Computed values

A surface Al atom (bonded to 3 O, and to O of the adsorbate; 0.2 Å below the adsorbate-free surface's top heavy atom) beside adsorbed atomic O on clean a-Al2O3 slab (surface coverage 0.90 nm⁻²) was studied in PBEsol ΔSCF on r²SCAN+rVV10 geometries (remark: one small patch, and a learned potential made the glass), where its Al 2p3/2 binding energy shift relative to the substrate peak equals -0.11 eV.